DFT results

Crystal, Case, Functional, Remark, Result
substitutional F at the O site in a-InGaZnO with In:Ga:Zn = 1:4:1, "parent site O, CN = 3: Ga (1.82 Å), Zn (1.96 Å), In (2.08 Å)", r²SCAN, a learned potential made the glass; not checked against measurements; one site in one model, "O-vacancy filling reaction energy vs. ½F2 (q_empty = 0, q_filled = +1, E_F at CBM, favorable below zero) -4.19 eV; O-vacancy filling reaction energy vs. ½F2 (q_empty = +2, q_filled = +1, E_F at CBM, favorable below zero) -5.42 eV"
one Cu atom on free-standing pristine monolayer 1H-TaS2, at the transition state for passing through, rev-vdW-DF2, -, distortion energy of the sheet 3.79 eV